Simulation summary

## AgPt3 in Pm-3m, on the lattice of CuPt3
PBE results
bulk modulus K: 307 GPa